With r2SCAN+rVV10, we obtain for a surface Hf atom (bonded to 5 O, and to 2 Cl of the adsorbate; 0.8 Å below the adsorbate-free surface's top heavy atom) beside intact adsorbed TaCl5 on HfO2(001) (monoclinic, clean surface) (θ = 0.95 nm⁻²) (remark: the surface is metastable, as it has a lower form; at best metastable, as a reacted form is lower) a shortest Hf–O bond length of 1.93 Å, a longest Hf–O bond of 2.42 Å, a shortest Hf–Cl bond length to the adsorbate of 2.79 Å and a d_max(Hf–Cl_ads) of 2.85 Å.